{"compound": "rhombohedral BiFeO₃", "space_group": "R3c", "system": "15 GPa", "lab value": "BiFeO3 (perovskite): saturation moment per atom 0.01 μB (in a saturating field, 5 K, weak ferromagnetism of canted antiferromagnet, epitaxial film, SQUID magnetometry)", "method": "PBEsol+U", "net spin moment [μB per atom]": 0.00}
{"compound": "scandium tantalum chloride (ScTaCl₈)", "space_group": "P2", "system": "+1% (001) biaxial strain", "method": "PET-OMat-S+D3(BJ) (machine-learned potential)", "elastic strain energy [meV per atom]": 0.567, "mean biaxial stress (tension positive) [GPa]": 0.334}
{"compound": "ordered Hg₀.₅Zn₀.₅S₀.₅Se₀.₅", "space_group": "Pmm2", "method": "SevenNet-0 (machine-learned potential)", "formation energy per atom [eV per atom]": -0.44}
{"compound": "ScInSiGeO7", "space_group": "P1", "system": "+2.4% biaxial strain in the (001) plane, other dimensions held", "method": "GGA-PBE", "m_e* [m_0]": 0.43}